First-principles data

amorphous SiO2 with 4.1 OH per nm², reaction [C2F3O2]* + MoCl5 → Cl* + [C2F3O2]MoCl4 at a full inhibitor layer of CF3COOH (bound by CF3COOH + OH* → C2O2F3* + H2O; 3.4 per nm²), less one molecule per cell,, 1.45 nm² cell, gas at 10 Pa
functional: transition-state theory on rev-vdW-DF2//r²SCAN+rVV10
remark: not checked against measurements; one patch of a glass that a learned potential made; the slab has a lower form; with estimated vibrations
log10 of the net rate per site in s⁻¹, ignoring competing reactions (250 °C): -13.6
log10 of the net rate per site in s⁻¹, ignoring competing reactions (400 °C): -10.8
log10 of the net rate per site in s⁻¹, ignoring competing reactions (550 °C): -9.0